With HSE06+D3(BJ), we obtain for 1T-Lu2CCl2 an electron band mass of 0.42 m_e.
With r2SCAN meta-GGA, we obtain for ReCo2Ge (space group Fm-3m) a mass per unit volume of 12.35 g/cm³, a mean nearest-neighbour (NN) spacing of 2.543 Å, a lattice parameter a of 5.874 Å and a mean Re-site bond distance (CN = 8) of 2.543 Å.